Calculated properties

1. SnHgNa2Se4 (I-4): r²SCAN+rVV10 energy above the convex hull 45 meV per atom, E_coh per atom 2.89 eV per atom, D_calc 4.74 g/cm3, DFT+SOC formation energy -0.732 eV per atom
2. Al3Cu2Sr2 (C2/m): r²SCAN average QTAIM atomic volume of Sr 21.0 Å^3, average QTAIM atomic volume of Cu 25.3 Å^3, average QTAIM atomic volume of Al 19.8 Å^3